Computed values

Compound, Space group, System, Theory, Remark, Result
Rb2CuAuCl6, No. 139, -, LC-ωPBE, -, onset of the high-absorption region (α ≥ 10/μm) 5.560 eV; R at 589 nm 12.85 %; optical constant n at 589 nm 2.118; extinction coefficient at 589 nm 0.000; optical constant n at 193 nm 2.784; extinction coefficient at 193 nm 2.469
Ta3NbC, No. 12, "(110) facet, 6.3 Å slab", PBEsol, -, DOS near EF (about ±0.2 eV) 0.844 states/eV per atom
Ba2MgAl3Ge4, No. 21, -, SOGGA, -, DOS near EF (about ±0.4 eV) 0.310 states/eV per atom
TaPd8, No. 139, "(100) facet, 4.1 Å slab", r2SCAN, -, electron work function 4.62 eV
TiRuPtAl, No. 99, -, LDA, -, DOS near EF (about ±0.4 eV) 0.628 states/eV per atom
L12 Ni3Sn, -, -, PBEsol, -, DOS near EF (about ±0.4 eV) 0.857 states/eV per atom
SrSeO3, No. 11, "(001) facet, 6.2 Å slab", PBEsol, -, E_vac − E_CBM 1.20 eV
Zr2AuAg, No. 139, "(100) facet, 4.2 Å slab", HISS, -, theoretical bandgap 0.00 eV
cubic K3Bi, Fm-3m, "neutral Cu interstitial, 32-atom cell", HSE06, "doubtful: the k-mesh, or the interpolation on it, may be too coarse", theoretical largest spacing between adjacent energy levels near the Fermi level 0.382 eV; total magnetization of the cell 1 μ_B
PtCu3, Pm-3m, -, vdW-DF-C09, -, DOS near EF (about ±0.4 eV) 0.480 states/eV per atom
InGaAl2O6, R-3, "neutral Ga-on-Al antisite, 40-atom cell", r2SCAN, -, average outward displacement of the defect's nearest neighbors 0.058 Å; greatest distance moved by any host atom 0.075 Å
NbW2Mo4, No. 107, -, HSE06, doubtful: it includes the strain energy of another functional's geometry, formation enthalpy -0.05 eV/atom
IrRhNi2, I-4m2, "Pd substituting for Rh, 1 in 9", PBEsol, -, substitution energy E_sub 0.45 eV
BaZnP2O7, No. 2, "Sr incorporated on the Ba sublattice (Sr_Ba), 1 out of 4", BEEF-vdW, doubtful: it includes the strain energy of another functional's geometry, substitution energy E_sub 0.29 eV
ordered Hf1.5Ti0.5Pd, No. 99, "(110) facet, 9.1 Å slab", SG4, -, electron work function 3.83 eV
ThCr2Si2-type BaRu2As2, -, -, PET-OMAD-S (machine-learned potential), -, formation enthalpy -0.66 eV/atom
HfPd4Zn5, No. 123, "(101) facet, 6.0 Å slab", HSE06, doubtful: it includes the strain energy of another functional's geometry, surface energy 1.56 J/m^2
Mg8S6TeSe, No. 121, -, r²SCAN+rVV10, -, atomic volume 24.0 A^3/atom
Ta3Si, No. 1, "Nb incorporated on the Ta sublattice (Nb_Ta) (4-fold site), 1 out of 24", r²SCAN+D3(BJ)-ATM, doubtful: it includes the strain energy of another functional's geometry, substitution energy E_sub -0.03 eV
HfTiMoSi6, No. 3, "Sc incorporated on the Ti sublattice (Sc_Ti), 1 out of 4", PBEsol, -, substitution energy E_sub 0.65 eV
MgAgF4, No. 14, -, HSE06, doubtful: it includes the strain energy of another functional's geometry, formation enthalpy -2.30 eV/atom
Pd9AuSn2, No. 123, "neutral Au antisite on the Sn site (Au_Sn), 24 atoms per supercell", r2SCAN, -, DOS near EF (about ±0.4 eV) 0.786 states/eV per atom
fluorite PaO2, -, "(110) facet, 3.8 Å slab", r²SCAN-L, -, electron work function 2.32 eV
ordered Ti5Ge1.5Si1.5, No. 38, "As incorporated on the Si sublattice (As_Si) (site 2 of 2), 1 out of 6", PBEsol, -, DOS near EF (about ±0.4 eV) 0.739 states/eV per atom
ScZrRuFe, No. 216, "(110) facet, 11.1 Å slab", r2SCAN, doubtful, electron work function 4.15 eV
ScAlTiO5, No. 36, "S incorporated on the O sublattice (S_O) (site 4 of 5), 1 out of 30", HSE06, -, theoretical largest spacing between adjacent energy levels near the Fermi level 3.913 eV; theoretical HOMO-LUMO gap 3.913 eV
CaAl2Si2, No. 194, "neutral Si vacancy (V_Si), 30 atoms per supercell", MS0, -, DOS near EF (about ±0.4 eV) 0.218 states/eV per atom
HfFe4Al, No. 216, -, HSE06, -, DOS near EF (about ±0.4 eV) 0.626 states/eV per atom; near-EF spin polarization -41.39 %; maximum local spin moment 2.815 μ_B
Pd2In3, P4/mbm, -, PET-MAD-S 1.6 (machine-learned potential), -, atomic volume 19.4 A^3/atom
Pt2NiAgCu8, No. 10, "neutral Ni antisite on the Pt site (Ni_Pt), relative to the pure elements, supercell of 24 atoms", r2SCAN, -, formation energy E_f 0.85 eV
HgZn2SSe2, No. 8, "(010) facet, 8.0 Å slab", HSE06, -, surface energy 0.27 J/m^2
Fe2Pt2Ni3, No. 12, "(100) facet, 4.1 Å slab", PBEsol, -, electron work function 4.84 eV